β-Ga2O3 (space group C2/m) doped with 1.6×10²¹ cm⁻³ Br (2.78% substitution on the O sublattice), periodic array of neutral dopants, site beside 3 Ga (1 of them tetrahedral), at the undoped r2SCAN lattice, no spin-orbit coupling by TASK on r2SCAN geometries (remark: not checked against measurements; forms that distort the whole host were lower) → Fermi level above the conduction band edge (undoped host with as many electrons in jellium) 1.288 eV
InGaZnO4 (R3m) with Si on 25% of the Ga sites (3.1×10²¹ cm⁻³), crystal with Ga and Zn in separate layers, periodic array of neutral dopants, at the undoped r2SCAN lattice, no spin-orbit coupling by r2SCAN (remark: not checked against measurements; the Fermi level is uncertain) → Fermi level above the conduction band edge 1.885 eV
Si:Te (Fd-3m, [Te] = 7.7×10²⁰ cm⁻³, 1.56% of Si sites), neutral dopants arranged periodically, fixed undoped r2SCAN cell, without spin-orbit interaction by r2SCAN (remark: not checked against measurements) → Fermi level above the conduction band edge (undoped host with as many electrons in jellium) 0.349 eV
tetragonal SnO2 (P42/mnm) with 6.25% of the Sn atoms replaced by Sb (1.7×10²¹ cm⁻³), neutral dopants arranged periodically, fixed undoped r2SCAN cell, without spin-orbit interaction by LAK on r2SCAN geometries (remark: not checked against measurements) → Fermi level above the conduction band edge (undoped host with as many electrons in jellium) 1.542 eV
bulk ZnO (P63mc) in which lutetium occupies 6.25% of the zinc positions (impurity density 2.6×10²¹ cm⁻³), neutral dopants arranged periodically, fixed undoped r2SCAN cell, without spin-orbit interaction by HSE06 on r2SCAN geometries (remark: not checked against measurements) → Fermi level above the conduction band edge (undoped host with as many electrons in jellium) 1.854 eV
N-substituted 3C-SiC (F-43m) at a doping level of 1.5×10²¹ atoms/cm³ (3.12% of C lattice positions), neutral dopants arranged periodically, fixed undoped r2SCAN cell, without spin-orbit interaction by r2SCAN (remark: not checked against measurements) → Fermi level above the conduction band edge (undoped host with as many electrons in rigid bands) 0.643 eV, density of states at the Fermi level (undoped host with as many electrons in rigid bands) 4e+21 per eV per cm³
bulk GaN (P63mc) in which selenium occupies 2.78% of the nitrogen positions (impurity density 1.2×10²¹ cm⁻³), neutral dopants arranged periodically, fixed undoped r2SCAN cell, without spin-orbit interaction by r2SCAN (remark: not checked against measurements) → Fermi level above the conduction band edge 1.313 eV
tantalum-doped P6₃mc ZnO with 2.08% substitution on the zinc sublattice (8.8×10²⁰ dopant atoms/cm³), ordered neutral dopants, r2SCAN lattice parameters of the pristine host, site symmetry 3m, spin-orbit coupling neglected by TASK on r2SCAN geometries (remark: not checked against measurements) → Fermi level above the conduction band edge 0.570 eV
Si:Te (Fd-3m, [Te] = 9.2×10²⁰ cm⁻³, 1.85% of Si sites), neutral dopants arranged periodically, fixed undoped r2SCAN cell, without spin-orbit interaction by LAK on r2SCAN geometries (remark: not checked against measurements) → Fermi level above the conduction band edge 0.341 eV
SnO2 (P42/mnm) with Cl on 1.04% of the O sites (5.7×10²⁰ cm⁻³), periodic array of neutral dopants, at the undoped r2SCAN lattice, site symmetry mm2, no spin-orbit coupling by r2SCAN (remark: not checked against measurements; another form is close in energy, and other methods may prefer it) → Fermi level above the conduction band edge (undoped host with as many electrons in jellium) 0.900 eV
tetragonal SnO2 (P42/mnm) with 4.17% of the Sn atoms replaced by Sb (1.1×10²¹ cm⁻³), neutral dopants arranged periodically, fixed undoped r2SCAN cell, without spin-orbit interaction by r2SCAN (remark: not checked against measurements) → Fermi level above the conduction band edge (undoped host with as many electrons in jellium) 1.297 eV
H-doped InGaZnO4 (R3m, 2.78% of O sites substituted, 1.4×10²¹ cm⁻³), crystal with Ga and Zn in separate layers, periodic array of neutral dopants, site beside 1 Ga and 3 Zn, at the undoped r2SCAN lattice, site symmetry m, no spin-orbit coupling by HSE06 on r2SCAN geometries (remark: not checked against measurements) → Fermi level above the conduction band edge 1.157 eV
S-doped GaAs (F-43m, 6.25% of As sites substituted, 1.4×10²¹ cm⁻³), neutral dopants arranged periodically, fixed undoped r2SCAN cell, without spin-orbit interaction by LAK on r2SCAN geometries (remark: not checked against measurements; the sampled k-points may miss some valleys) → Fermi level above the conduction band edge (undoped host with as many electrons in jellium) 0.697 eV
Sb-substituted 3C-SiC (F-43m) at a doping level of 3.0×10²¹ atoms/cm³ (6.25% of Si lattice positions), neutral dopants arranged periodically, fixed undoped r2SCAN cell, without spin-orbit interaction by TASK on r2SCAN geometries (remark: not checked against measurements) → Fermi level above the conduction band edge 1.010 eV
bulk ZnO (P63mc) in which antimony occupies 2.78% of the zinc positions (impurity density 1.2×10²¹ cm⁻³), ordered neutral dopants, r2SCAN lattice parameters of the pristine host, site symmetry 3m, spin-orbit coupling neglected by HSE06 on r2SCAN geometries (remark: not checked against measurements; another form is close in energy, and other methods may prefer it) → Fermi level above the conduction band edge 0.844 eV
sulfur-doped P6₃mc GaN with 2.08% substitution on the nitrogen sublattice (9.2×10²⁰ dopant atoms/cm³), neutral dopants arranged periodically, fixed undoped r2SCAN cell, without spin-orbit interaction by r2SCAN (remark: not checked against measurements) → Fermi level above the conduction band edge (undoped host with as many electrons in rigid bands) 1.173 eV, density of states at the Fermi level (undoped host with as many electrons in rigid bands) 1.7e+21 per eV per cm³